First-principles data

Calculations on the etch step *Ga + *OH + HF(g) + NH3(g) → *Ga-F + H2O(g) + NH3(g) (HF turning OH into H2O, with NH3 as the proton's relay, with its F going to Ga) on amorphous InGaZnO4 with a surface OH concentration of 6.9 × 10¹⁴ cm⁻² (1.16 nm² cell) with HSE06-D3(BJ)//r2SCAN+rVV10 (remark: not checked against measurements; a higher saddle may lie on the way; one patch of a glass that a learned potential made; the saddle covers only a later part of the step; the surface is metastable, as it has a lower form) yield an activation energy from the initial state of 0.28 eV, a saddle-point energy relative to the separated reactants of -1.48 eV and an effective activation energy E_a,eff (largest uphill climb from any state to a later one, desorption included) of 1.43 eV.
With rev-vdW-DF2, we obtain for the band of the rock of CH3 bonded to C (the 2nd highest in wavenumber of 4 such; 3 modes per cell) at the reacting site after the step N-H* + Hf(NEtMe)4 → N-Hf(NEtMe)3* + HNEtMe on α-cristobalite SiO2(101) with 4.9 NH2 per nm² (1.6 nm² cell) (remark: not checked against measurements; one of several forms of this termination; the product may have lower forms) an integrated IR absorption intensity per cell, polarised along the surface normal of 11 km/mol.